PBE+D3(BJ) run on Ga4SSe3 [P3m1, no. 156], +1% biaxial strain in the (0001) plane finished: out-of-plane strain normal to (0001) = -0.651 %